Simulation summary

Rb4HfTe4 (I-42m), (110) surface, 5.2 Å film / HSE / calculated electronic band gap 2.51 eV
Co₇Ni (Fm-3m, no. 225) / r²SCAN / calculated electronic band gap 0.00 eV
Ge₃C (100) (Imm2, no. 44), 9.3-Å-thick slab / GGA-PBEsol / calculated electronic band gap 0.00 eV
KCO (I4/mmm, no. 139) / HSE12 / calculated electronic band gap 3.86 eV
PtNi2Cu3 (Cm), (010) surface, 6.5 Å film / HSE03 / calculated electronic band gap 0.00 eV
TaMnPt2 (I4/mmm) / HSE03 / calculated electronic band gap 0.00 eV
La₃RhNi₂Sn₃ (P-62m, no. 189) / HSE / calculated electronic band gap 0.00 eV
Ru₃PtAl₄ (R-3m, no. 166) / rVV10 / calculated electronic band gap 0.00 eV
CoPt₂Pd (11-20) (R-3m, no. 166), 4.1-Å-thick slab / r²SCAN / calculated electronic band gap 0.00 eV
Y₂SiSe (001) (I4₁/amd, no. 141), 8.6-Å-thick slab / HISS / calculated electronic band gap 0.00 eV
Y₂GaTe (001) (Cmcm, no. 63), 8.2-Å-thick slab / LDA / calculated electronic band gap 0.00 eV
Y₅PtZn₄ (101) (P4/mmm, no. 123), 6.9-Å-thick slab / GGA-PBEsol / calculated electronic band gap 0.00 eV
ordered In₀.₅Ga₀.₅Sb (100) (Pmn2₁, no. 31), 11.1-Å-thick slab / r²SCAN / calculated electronic band gap 0.78 eV; vs measured: bulk In0.5Ga0.5Sb (alloy, F-43m): band gap = 0.43 eV
Ti2FePt (P4/mmm), (110) surface, 8.1 Å film / GGA-PBEsol / calculated electronic band gap 0.00 eV
CaCdPH (11-20) (P6₃mc, no. 186), 10.5-Å-thick slab / GGA-PBEsol / calculated electronic band gap 1.21 eV
ordered In₀.₈Al₀.₂P₀.₄Sb₀.₆ (100) (C2, no. 5), 4.9-Å-thick slab / HSE (remark: doubtful: the run may have ended in a false, metastable or unconverged electronic or spin state) / calculated electronic band gap 0.32 eV